Computed values

When Sc₄AgNi₂Mg in #166 is calculated with HSE06 hybrid DFT, the D(E) averaged from about 0.2 eV below to about 0.2 eV above EF is 0.667 states/eV per atom.